Computed values

Formula & Symmetry & System & Theory & Remark & Result \\
\hline
KCu2As2 & I4/mmm & - & SG4 & - & density of states within about 0.2 eV of the Fermi level 0.289 states/eV per atom \\
kotulskite (PdTe) & - & - & LDA & - & density of states within about 0.2 eV of the Fermi level 0.499 states/eV per atom; mean Fermi velocity 5.963 10⁵ m/s \\
Sn₈Mg & I4/mmm, no. 139 & - & HSE12s & - & density of states within about 0.2 eV of the Fermi level 0.465 states/eV per atom \\
SnNi₃Ca₂ & R-3m, no. 166 & - & r2SCAN & - & density of states within about 0.2 eV of the Fermi level 0.575 states/eV per atom; Drude plasma energy (mean over directions) 4.132 eV; Drude plasma energy (in the basal plane) 3.366 eV; Drude plasma energy (along c) 5.346 eV; resistivity times mean free path, ρλ (mean over directions) 13.26 10⁻¹⁶ Ω m²; resistivity times mean free path, ρλ (in the basal plane) 18.28 10⁻¹⁶ Ω m² \\
WCl3 & R-3c & - & HSE06 & doubtful: a missing or small moment may come from starting with too little spin, or none & density of states within about 0.2 eV of the Fermi level 0.616 states/eV per atom \\
HfMo5Ge2 & P-4m2 & - & LDA & - & density of states within about 0.2 eV of the Fermi level 0.463 states/eV per atom \\
Nb₃TaCN & Cm, no. 8 & - & OFR2 & - & density of states within about 0.2 eV of the Fermi level 0.619 states/eV per atom \\
B2 RuV & - & (110) plane strained biaxially by +1% & rev-vdW-DF2 & - & density of states within about 0.2 eV of the Fermi level 1.710 states/eV per atom; mean Fermi velocity 2.892 10⁵ m/s; energy relative to the unstrained cell 3.053 meV/atom; mean in-plane stress, positive in tension 3.724 GPa \\
Au₂SbTe & P-6m2, no. 187 & - & WC & - & density of states within about 0.2 eV of the Fermi level 0.431 states/eV per atom \\
Ti₄N & Cmmm, no. 65 & - & r²SCAN+rVV10 & - & density of states within about 0.2 eV of the Fermi level 0.580 states/eV per atom \\
GaPtSr & P6₃/mmc, no. 194 & - & MS2 & - & density of states within about 0.2 eV of the Fermi level 0.576 states/eV per atom \\
Ir3Co & Pm-3m & - & PBEsol & - & density of states within about 0.2 eV of the Fermi level 1.409 states/eV per atom; Drude plasma energy (mean over directions) 8.556 eV; resistivity times mean free path, ρλ (mean over directions) 3.862 10⁻¹⁶ Ω m² \\
Ta2CrCo & Fm-3m & on the lattice of Ta2CrRu & r2SCAN & - & density of states within about 0.2 eV of the Fermi level 0.542 states/eV per atom; mean Fermi velocity 3.232 10⁵ m/s; spin polarisation near the Fermi level 65.94 %; largest spin moment on one atom 1.471 μB \\
PtAl4Ge & P4/mmm & - & mBEEF & - & density of states within about 0.2 eV of the Fermi level 0.224 states/eV per atom \\
Zn₈Ni & I4/mmm, no. 139 & - & LDA & - & density of states within about 0.2 eV of the Fermi level 0.299 states/eV per atom \\
Co₃IrZr₂ & R-3m, no. 166 & - & LDA & - & density of states within about 0.2 eV of the Fermi level 1.195 states/eV per atom \\
Ru₃Nb & I4/mmm, no. 139 & using the NbAl₃ cell parameters & LAK & - & density of states within about 0.2 eV of the Fermi level 1.228 states/eV per atom; mean Fermi velocity 3.842 10⁵ m/s \\
Zr5Hg & P4/mmm & - & HISS & - & density of states within about 0.2 eV of the Fermi level 0.948 states/eV per atom \\
Ga₂Ba & Fd-3m, no. 227 & - & LDA & - & density of states within about 0.2 eV of the Fermi level 0.599 states/eV per atom \\
Hf2Ti3Ir & R-3m & - & HSE06 & - & density of states within about 0.2 eV of the Fermi level 0.986 states/eV per atom; shear modulus (Hill average) 57.95 GPa; Young's modulus (Hill average) 154.0 GPa; elastic constant C11 234.0 GPa; elastic constant C12 101.9 GPa; elastic constant C13 109.9 GPa \\
Al₂CuCo & P4/mmm, no. 123 & using the TiCuAl₂ cell parameters & r2SCAN & - & density of states within about 0.2 eV of the Fermi level 0.357 states/eV per atom; mean Fermi velocity 6.017 10⁵ m/s; spin polarisation near the Fermi level -36.87 %; largest spin moment on one atom 1.325 μB \\
ZnSiAs₂ & R3m, no. 160 & - & r2SCAN & - & density of states within about 0.2 eV of the Fermi level 0.099 states/eV per atom \\
ZnCuLaMg & F-43m, no. 216 & - & WC & - & density of states within about 0.2 eV of the Fermi level 0.480 states/eV per atom; mean Fermi velocity 4.453 10⁵ m/s \\
Lu₅C & R-3m, no. 166 & using the Sc₅C cell parameters & r2SCAN & - & density of states within about 0.2 eV of the Fermi level 0.895 states/eV per atom \\